MgAuCu2 (No. 139)
functional: HSEsol+SOC
density of states N(E) averaged over approximately EF ± 0.2 eV: 0.243 states/eV per atom
average electron speed at the Fermi level: 12.93 10⁵ m/s

Ag2Cu2In (No. 166)
functional: PET-OMat-S (machine-learned potential)
VRH shear modulus G: 22.00 GPa
Hill-averaged Young's modulus: 60.56 GPa
C11: 124.2 GPa
C12: 92.47 GPa
C13: 47.47 GPa
C33: 118.9 GPa